Calculated properties

Task: estimate the r2SCAN+rVV10 result for a 5-atom W cluster on Cu(111) (lowest heaped or upright form).
Answer: r_min(W-W) within the cluster 2.45 angstrom, closest contact with a surface Cu atom 2.46 angstrom, cluster net charge from Bader analysis 1.02 e, net Hirshfeld spin moment of the cluster 0.8 μ_B and E_adh, frozen free-cluster reference (positive = bound) 10.13 eV

Task: estimate the r2SCAN+rVV10 result for W_6 on bare Si(100)-p(2×2) featuring buckled surface dimers, no passivation (minimum-energy surface-parallel geometry) (remark: an atom lies within the surface; the flat form isn't level).
Answer: r_min(W-W) within the cluster 2.35 angstrom, closest contact with a surface Si atom 2.42 angstrom, cluster net charge from Bader analysis 1.39 e, net Hirshfeld spin moment of the cluster 1.2 μ_B and E_adh, frozen free-cluster reference (positive = bound) 18.02 eV

Task: estimate the r2SCAN+rVV10 result for W_5/O-TiN(111) (full O layer on the next N sites) (most stable three-dimensional or standing geometry) (remark: an idealized termination).
Answer: r_min(W-W) within the cluster 2.34 angstrom, closest contact with a surface O atom 2.02 angstrom, cluster net charge from Bader analysis 2.15 e, net Hirshfeld spin moment of the cluster 1.0 μ_B and E_adh, frozen free-cluster reference (positive = bound) 6.51 eV

Q: What does r2SCAN+rVV10 give for a 2-atom W cluster on chlorinated monoclinic HfO2(-111), with 2.3 terminal Cl and 6.9 bridging Cl per nm² (most stable structure found, including reactions with the surface) (remark: may include a change of the surface itself; it reacts with the surface, and a lower structure may well be missing)?
A: The r_min(W-W) within the cluster is 2.35 angstrom, the closest contact with a surface O atom is 2.18 angstrom, the cluster net charge from Bader analysis is 1.58 e, the net Hirshfeld spin moment of the cluster is 0.7 μ_B and the E_adh, frozen free-cluster reference (positive = bound) is 4.69 eV.

Task: estimate the GGA-PBEsol result for 6-atom W cluster on the Rh(111) surface (most stable three-dimensional or standing geometry).
Answer: r_min(W-W) within the cluster 2.42 angstrom, closest contact with a surface Rh atom 2.45 angstrom, cluster net charge from Bader analysis 2.15 e, net Hirshfeld spin moment of the cluster 0.0 μ_B and E_adh, frozen free-cluster reference (positive = bound) 20.10 eV

Q: What does r2SCAN+rVV10 give for W_4 on clean TiC(100) (minimum-energy surface-parallel geometry)?
A: The r_min(W-W) within the cluster is 2.44 angstrom, the closest contact with a surface C atom is 1.96 angstrom, the cluster net charge from Bader analysis is 0.97 e, the net Hirshfeld spin moment of the cluster is 2.2 μ_B and the E_adh, frozen free-cluster reference (positive = bound) is 12.47 eV.

Q: What does r2SCAN+rVV10 give for a 2-atom W cluster on bare NiSi(010), in the setting Pnma, whose b is the shortest axis (most stable structure found, including reactions with the surface) (remark: may include a change of the surface itself; it reacts with the surface, and a lower structure may well be missing; the thin slab distorts; the surface is metastable, as it has a lower form)?
A: The r_min(W-W) within the cluster is 2.86 angstrom, the closest contact with a surface Si atom is 2.36 angstrom, the cluster net charge from Bader analysis is 0.41 e, the net Hirshfeld spin moment of the cluster is 0.0 μ_B and the E_adh, frozen free-cluster reference (positive = bound) is 12.22 eV.

Q: What does GGA-PBEsol give for W_5 supported on bare W2N(001) with the tetragonal β-Mo2N structure (most stable three-dimensional or standing geometry) (remark: the surface is metastable, as it has a lower form)?
A: The r_min(W-W) within the cluster is 2.46 angstrom, the closest contact with a surface N atom is 2.05 angstrom, the cluster net charge from Bader analysis is 0.60 e, the net Hirshfeld spin moment of the cluster is 0.0 μ_B and the E_adh, frozen free-cluster reference (positive = bound) is 15.78 eV.

Task: estimate the r2SCAN+rVV10 result for W_4 supported on single-layer h-BN (most stable three-dimensional or standing geometry).
Answer: r_min(W-W) within the cluster 2.22 angstrom, closest contact with a surface N atom 2.32 angstrom, cluster net charge from Bader analysis 0.53 e, net Hirshfeld spin moment of the cluster 0.0 μ_B and E_adh, frozen free-cluster reference (positive = bound) 1.68 eV

Q: What does r2SCAN+rVV10 give for a 4-atom W cluster on α-cristobalite SiO2(101) with 4.9 NH2 per nm² (lowest flat-lying form) (remark: may include a change of the surface itself; the surface is metastable, as it has a lower form; the flat form isn't level)?
A: The r_min(W-W) within the cluster is 2.27 angstrom, the closest contact with a surface O atom is 2.19 angstrom, the cluster net charge from Bader analysis is 0.62 e, the net Hirshfeld spin moment of the cluster is 0.0 μ_B and the E_adh, frozen free-cluster reference (positive = bound) is 3.98 eV.

Q: What does r2SCAN+rVV10 give for 6-atom W cluster on the Ag(111) surface (minimum-energy surface-parallel geometry)?
A: The r_min(W-W) within the cluster is 2.26 angstrom, the closest contact with a surface Ag atom is 2.77 angstrom, the cluster net charge from Bader analysis is 1.01 e, the net Hirshfeld spin moment of the cluster is 0.3 μ_B and the E_adh, frozen free-cluster reference (positive = bound) is 10.13 eV.

Q: What does r2SCAN+rVV10 give for 2-atom W cluster on the Mo(110) surface (minimum-energy surface-parallel geometry)?
A: The r_min(W-W) within the cluster is 2.50 angstrom, the closest contact with a surface Mo atom is 2.41 angstrom, the cluster net charge from Bader analysis is -0.35 e, the net Hirshfeld spin moment of the cluster is 0.0 μ_B and the E_adh, frozen free-cluster reference (positive = bound) is 10.58 eV.

Q: What does r2SCAN+rVV10 give for a supported W6 cluster on the bare (10-10) facet of ZnO in the wurtzite (B4) structure (minimum-energy surface-parallel geometry) (remark: the flat form isn't level)?
A: The r_min(W-W) within the cluster is 2.30 angstrom, the closest contact with a surface O atom is 1.91 angstrom, the cluster net charge from Bader analysis is 1.91 e, the net Hirshfeld spin moment of the cluster is 2.0 μ_B and the E_adh, frozen free-cluster reference (positive = bound) is 12.09 eV.

Q: What does r2SCAN+rVV10 give for a supported W_5 cluster on a single layer of WSe2 (minimum-energy surface-parallel geometry)?
A: The r_min(W-W) within the cluster is 2.28 angstrom, the closest contact with a surface Se atom is 2.48 angstrom, the cluster net charge from Bader analysis is 0.89 e, the net Hirshfeld spin moment of the cluster is 0.4 μ_B and the E_adh, frozen free-cluster reference (positive = bound) is 4.12 eV.

Q: What does r2SCAN+rVV10 give for W_5 cluster on the clean α-MoO3(010) surface (most stable three-dimensional or standing geometry) (remark: may include a change of the surface itself; an atom lies within the surface)?
A: The r_min(W-W) within the cluster is 2.43 angstrom, the closest contact with a surface O atom is 1.89 angstrom, the cluster net charge from Bader analysis is 6.14 e, the net Hirshfeld spin moment of the cluster is 0.2 μ_B and the E_adh, frozen free-cluster reference (positive = bound) is 20.35 eV.

Q: What does r2SCAN+rVV10 give for 5-atom W cluster on the Ru(0001) surface (minimum-energy surface-parallel geometry)?
A: The r_min(W-W) within the cluster is 2.44 angstrom, the closest contact with a surface Ru atom is 2.40 angstrom, the cluster net charge from Bader analysis is 1.51 e, the net Hirshfeld spin moment of the cluster is 0.0 μ_B and the E_adh, frozen free-cluster reference (positive = bound) is 20.43 eV.